Relaxed structures from a DFT study of the reaction N2H4(g) → NH2* + NH2* (dissociative adsorption; NH2 goes to the In adatom and NH2 to the N rest atom) at an adatom and the nearest rest atom (bare In and bare N) on clean InN(000-1)-2×2 with In adatoms

They can include metastable forms and reference structures, such as a clean host or a free molecule. Learned potentials proposed many of the starting structures, and made any amorphous part.

A slab (H22In51N53), relaxed in r2SCAN+rVV10 with the first 45 atoms held:
126
Lattice="12.2549 0 0 -6.1275 10.6131 0 0 0 27.5" pbc="T T F"
H 3.659 0.852 6
H 9.687 2.743 6
H -1.092 3.481 6
H -2.468 4.389 6
H 3.56 6.281 6
H 5.036 7.019 6
H 3.659 7.927 6
H -2.567 9.818 6
H -1.092 10.556 6
N 4.085 0 6.337
N -2.042 3.538 6.337
N 4.085 7.075 6.337
H 10.213 0 6.707
H 1.021 1.769 6.707
H 7.149 1.769 6.707
H 4.085 3.538 6.707
H 1.021 5.307 6.707
H 7.149 5.307 6.707
H -2.043 7.075 6.707
H -5.106 8.844 6.707
H 1.021 8.844 6.707
In 4.085 0 8.457
In 10.213 0 8.457
In 1.021 1.769 8.457
In 7.149 1.769 8.457
In -2.042 3.538 8.457
In 4.085 3.538 8.457
In 1.021 5.307 8.457
In 7.149 5.307 8.457
In -2.043 7.075 8.457
In 4.085 7.075 8.457
In -5.106 8.844 8.457
In 1.021 8.844 8.457
N 2.042 0 9.145
N 8.17 0 9.145
N -1.021 1.769 9.145
N 5.106 1.769 9.145
N 2.042 3.538 9.145
N 8.17 3.538 9.145
N -1.021 5.307 9.145
N 5.106 5.307 9.145
N -4.085 7.075 9.145
N 2.042 7.075 9.145
N -1.021 8.844 9.145
N 5.106 8.844 9.145
In 8.178 0.008 11.299
In 5.104 1.762 11.292
In 11.216 1.769 11.31
In 2.048 3.547 11.299
In 8.18 3.528 11.313
In -1.026 5.302 11.292
In 5.095 5.311 11.311
In -4.081 7.086 11.3
In 2.052 7.067 11.312
In -1.036 8.847 11.313
In 5.105 8.841 11.294
In -4.077 10.598 11.309
N 1.018 1.762 11.934
N 7.149 5.305 11.947
N 1.019 8.845 11.946
N 4.088 0.011 12.031
N 7.134 1.768 12.017
N -2.034 3.547 12.032
N 4.097 3.524 12.01
N 1.004 5.309 12.011
N -2.035 7.062 12.021
N 4.094 7.089 12.028
N 7.132 8.846 12.032
N 4.095 10.599 12.031
In 1.017 1.76 14.066
In 7.145 5.308 14.086
In 1.022 8.846 14.085
In 4.099 0.035 14.196
In 7.11 1.766 14.182
In 4.117 3.503 14.174
In -2.019 3.57 14.198
In 0.974 5.315 14.176
In -2.023 7.037 14.187
In 4.106 7.108 14.195
In 7.102 8.847 14.201
In 4.111 10.572 14.2
N 2.04 3.53 14.718
N 2.033 0.008 14.8
N -1.009 1.764 14.793
N 8.168 3.539 14.772
N 5.111 5.306 14.776
N 2.04 7.081 14.765
N 8.167 7.075 14.775
N -1.02 8.844 14.774
N 2.044 10.611 14.776
N 5.108 1.764 15.085
N -1.023 5.305 15.094
N 5.102 8.837 15.123
In 2.004 3.449 16.84
In 1.972 0.125 16.94
In -0.878 1.773 16.931
In 8.105 3.652 16.91
In 5.212 5.289 16.925
In 8.097 6.963 16.912
In 1.976 7.171 16.908
In -0.892 8.848 16.912
In 1.983 10.502 16.915
In 5.1 1.784 17.366
In -1.006 5.303 17.388
In 5.09 8.819 17.42
N 1.046 1.818 17.74
N 1.17 5.295 17.731
N 7.139 5.306 17.699
N 1.025 8.841 17.694
N 10.147 0.131 17.775
N 7.299 1.77 17.761
N 10.138 3.408 17.76
N 4.002 3.655 17.75
N 3.983 6.909 17.811
N -2.117 7.201 17.752
N -4.962 8.85 17.776
N -2.121 10.487 17.775
In 9.188 1.776 18.906
In 3.004 5.266 18.923
In -3.057 8.825 18.905
H 1.406 2.751 19.54
N 1.524 3.013 20.537
H 3.581 3.229 20.545
N 2.737 3.788 20.685
H 1.67 2.124 21.011
H 2.746 4.171 21.624

A slab (H22In51N53), relaxed in r2SCAN+rVV10 with the first 45 atoms held:
126
Lattice="12.2549 0 0 -6.1275 10.6131 0 0 0 27.5" pbc="T T F"
H 3.659 0.852 6
H 9.687 2.743 6
H -1.092 3.481 6
H -2.468 4.389 6
H 3.56 6.281 6
H 5.036 7.019 6
H 3.659 7.927 6
H -2.567 9.818 6
H -1.092 10.556 6
N 4.085 0 6.337
N -2.042 3.538 6.337
N 4.085 7.075 6.337
H 10.213 0 6.707
H 1.021 1.769 6.707
H 7.149 1.769 6.707
H 4.085 3.538 6.707
H 1.021 5.307 6.707
H 7.149 5.307 6.707
H -2.043 7.075 6.707
H -5.106 8.844 6.707
H 1.021 8.844 6.707
In 4.085 0 8.457
In 10.213 0 8.457
In 1.021 1.769 8.457
In 7.149 1.769 8.457
In -2.042 3.538 8.457
In 4.085 3.538 8.457
In 1.021 5.307 8.457
In 7.149 5.307 8.457
In -2.043 7.075 8.457
In 4.085 7.075 8.457
In -5.106 8.844 8.457
In 1.021 8.844 8.457
N 2.042 0 9.145
N 8.17 0 9.145
N -1.021 1.769 9.145
N 5.106 1.769 9.145
N 2.042 3.538 9.145
N 8.17 3.538 9.145
N -1.021 5.307 9.145
N 5.106 5.307 9.145
N -4.085 7.075 9.145
N 2.042 7.075 9.145
N -1.021 8.844 9.145
N 5.106 8.844 9.145
In 8.177 0.008 11.299
In 5.104 1.764 11.292
In 11.217 1.769 11.309
In 2.049 3.548 11.298
In 8.179 3.528 11.312
In -1.025 5.302 11.292
In 5.094 5.311 11.313
In -4.082 7.086 11.299
In 2.053 7.067 11.312
In -1.035 8.848 11.312
In 5.104 8.84 11.294
In -4.077 10.599 11.309
N 1.019 1.764 11.936
N 7.149 5.305 11.948
N 1.02 8.844 11.948
N 4.089 0.012 12.03
N 7.134 1.769 12.018
N -2.034 3.547 12.029
N 4.095 3.524 12.015
N 1.005 5.309 12.013
N -2.035 7.063 12.017
N 4.093 7.089 12.031
N 7.131 8.846 12.029
N 4.095 10.599 12.029
In 1.02 1.764 14.069
In 7.146 5.306 14.087
In 1.024 8.843 14.087
In 4.101 0.037 14.194
In 7.109 1.767 14.184
In 4.113 3.503 14.18
In -2.02 3.569 14.193
In 0.977 5.314 14.177
In -2.026 7.042 14.182
In 4.104 7.108 14.198
In 7.1 8.847 14.197
In 4.11 10.572 14.197
N 2.038 3.532 14.736
N 2.034 0.008 14.793
N -1.01 1.765 14.789
N 8.17 3.539 14.775
N 5.111 5.306 14.775
N 2.039 7.079 14.776
N 8.166 7.076 14.771
N -1.02 8.845 14.772
N 2.044 10.611 14.774
N 5.109 1.765 15.089
N -1.026 5.308 15.084
N 5.102 8.838 15.121
In 1.975 0.119 16.931
In -0.883 1.768 16.924
In 1.998 3.457 16.862
In 8.112 3.652 16.914
In 5.215 5.287 16.922
In 8.096 6.967 16.908
In 1.973 7.165 16.921
In -0.892 8.853 16.91
In 1.984 10.5 16.913
In 5.103 1.786 17.372
In -1.013 5.317 17.359
In 5.091 8.82 17.419
N 1.043 1.805 17.732
N 7.143 5.307 17.693
N -2.12 7.208 17.748
N 1.024 8.842 17.694
N 10.146 0.13 17.772
N 7.303 1.77 17.759
N 10.15 3.409 17.772
N 4.003 3.656 17.757
N 1.16 5.3 17.759
N 3.988 6.909 17.806
N -4.962 8.849 17.772
N -2.121 10.489 17.772
In 9.189 1.77 18.909
In 3.035 5.271 18.945
In -3.06 8.832 18.904
H 1.037 2.612 19.488
H 0.459 4.062 19.897
N 0.962 3.269 20.298
H 2.954 3.002 20.366
N 2.306 3.766 20.553
H 2.371 3.978 21.544
